DFT results

## a free-standing (001) film of 6 cation layers cut from antipolar orthorhombic (Pbca) ZrO2, indexed on a 10.1 × 5.3 × 5.1 Å cell, bare, doped with 2 Y for Zr and 1 O vacancy per 53 Å² cell, dopants in the outermost cation layer
LDA on r²SCAN+rVV10 geometries results
remark: the same calculation in r2SCAN+rVV10 missed its lab check; includes a lasting rearrangement of the host; the doped film is only metastable with the dopants in the middle; includes a rearrangement of a face with the dopants in the middle
energy of segregation from the film centre (negative if exothermic): -0.602 eV per Y

## slab model of the monoclinic Hf0.5Zr0.5O2 (-111) surface (P21/c, free-standing, 6 cation layers), Hf and Zr in alternate planes, 2×1 cell, bare, doped with 2 Y for Hf and 1 O vacancy per 88 Å² cell, dopants in the second cation layer
r²SCAN on r²SCAN+rVV10 geometries results
remark: the same calculation in r2SCAN+rVV10 missed its lab check; includes a move of the O vacancy to the surface
energy of segregation from the film centre (negative if exothermic): -0.288 eV per Y